## CeTi2O6 (space group P-31m), (11-20) surface, 10.1 Å film
MGGAC results
ionization potential: 7.62 eV

## Br₆MgMn (space group P-1, #2)
r2SCAN results
crystal density: 4.415 g cm⁻³
avg. NN distance rNN: 2.497 Å
average nearest-neighbor distance around Mn (CN = 6): 2.470 Å

## CaPt₃Sc₂ (space group P4/mmm, #123)
SCAN+rVV10 results
DOS within ~0.4 eV of EF: 0.467 states/eV per atom

## GeInNi(110) slab (space group F-43m, #216), 4.2 Å film
PBEsol results
workfunction: 4.47 eV

## beta-GaSe (space group P63/mmc), Ni substituting for Se, 1 in 16
rVV10 results
energy of substitution: 2.61 eV

## ThNiAl (space group P-62m), (10-10) surface, 18.0 Å film
PBEsol results
workfunction: 3.05 eV

## Cd6SeTe5 (space group P3m1), neutral Se-on-Te antisite (site 1 of 5), 36-atom cell
MS1 results
calculated width of the largest electronic gap close to EF: 0.673 eV
calculated energy of the lowest unoccupied state relative to the highest occupied state: 0.673 eV

## Al₆CoNi₂Ru₃ (space group Amm2, #38)
vdW-DF3-opt2 results
remark: doubtful
DOS within ~0.4 eV of EF: 0.446 states/eV per atom

## Al₆TiW (space group C2/m, #12), neutral aluminum vacancy (next to 8 Al, 3 Ti and 1 W), 24-atom cell, from the pure elements
PET-OMat-S (machine-learned potential) results
energy of formation: 1.93 eV

## AlBiPt₂Zr₂(110) slab (space group I-42d, #122), 4.5 Å film
PBEsol results
specific surface energy: 1.66 J/m²

## GeP₄Pd₂Si₅ (space group P1, #1)
r2SCAN results
energy relative to the composition-weighted average of PdSi₃P₂ and PdGe₃P₂ in their P1 forms: 11.56 meV per atom

## I₆InY (space group C2, #5)
rVV10 results
V/N: 41.1 Å³/atom